atomic C on the Pd(100) surface, 1.6 C atoms/nm², most stable site by rev-vdW-DF2 -> lowest of the three C normal-mode frequencies in a rigid host 393 cm^-1, middle of the three vibrational frequencies of C (host atoms fixed) 531 cm^-1, highest of three vibrational eigenfrequencies with only the C atom free to move 533 cm^-1
interstitial C in the Ru(101̄0) subsurface, C areal density 1.4 nm⁻², energetically preferred site in the top 2.15 Å of the solid by rev-vdW-DF2 -> lowest of the three C normal-mode frequencies in a rigid host 362 cm^-1, middle of the three vibrational frequencies of C (host atoms fixed) 460 cm^-1, highest of three vibrational eigenfrequencies with only the C atom free to move 725 cm^-1
transition state for C diffusion into Ir(100), C coverage 1.7 atoms/nm², between the most stable subsurface sites at depths of up to 2.15 Å and 2.15–4.3 Å by rev-vdW-DF2 (remark: the real surface reconstructs, unlike this one) -> lower frequency of the two C modes orthogonal to the reaction coordinate in a rigid host 811 cm^-1, vibrational wavenumber of C in the frozen host (upper of two modes normal to the path) 855 cm^-1
subsurface interstitial C under the Si-terminated C54-TiSi2(111) surface, axes a < b < c, 1.5 C atoms/nm², most stable site 2.15 to 4.3 Å deep by rev-vdW-DF2 (remark: the clean surface is partly reconstructed) -> lowest of the three C normal-mode frequencies in a rigid host 321 cm^-1, middle of the three vibrational frequencies of C (host atoms fixed) 469 cm^-1, highest of three vibrational eigenfrequencies with only the C atom free to move 568 cm^-1
TS geometry for migration of atomic carbon into the IrSi(011) surface terminated by Si, axes b < a < c, 1.3 C atoms/nm², between its most stable site up to 2.15 Å deep and that 2.15 to 4.3 Å deep by rev-vdW-DF2 (remark: a whole plane shifted sideways, so it may depend on the slab's size) -> lower frequency of the two C modes orthogonal to the reaction coordinate in a rigid host 500 cm^-1, vibrational wavenumber of C in the frozen host (upper of two modes normal to the path) 879 cm^-1
additional C atom in a-Ta₂N, in one cell, at the most stable site, with nearby atoms Ta 2.24, Ta 2.28, Ta 2.31, Ta 2.37, Ta 2.40, Ta 2.41, Ta 2.54 Å away by DFT-r2SCAN (remark: a learned potential made the glass) -> lowest of the three normal-mode frequencies of carbon in a rigid host 364 cm^-1, C vibrational frequency (host atoms fixed, middle of three modes) 495 cm^-1, vibration frequency of the stiffest of the three carbon modes in a static host 538 cm^-1